Computed values

Crystal & Case & Functional & WBI of the Co-Br bond & Lowest Co–O(H2O) WBI & Greatest Co–O$_w$ Wiberg index among the water ligands \\
\hline
[CoBr(H$_2$O)$_5$]⁺(aq) & quartet state, octahedral geometry & ωB97M-V/SMD//B3LYP-D4 with no outer waters & 0.29 & 0.14 & 0.15 \\